Simulation summary

Compound, System, Theory, Remark, "Integrated IR absorption intensity per cell, summed over both in-plane polarisations [km/mol]"
alpha-cristobalite SiO2 (101) surface carrying 4.9 × 10¹⁴ single silanols/cm², "band of the bend of OH bonded to Si (mixed with the Si-O stretch of O bonded to Mg and Si; one mode per cell) at the reacting site after the step O-SiMe3* + MgCp2 → O-Mg(C5H5)* + Si(C5H5)Me3 (earlier: SiMe3(NMe2) binds at O-H and loses NMe2 as HNMe2), slab model with a cell area of 1.6 nm²", PBEsol, "not checked against measurements; the product may have lower forms; rough, from few k-points", 21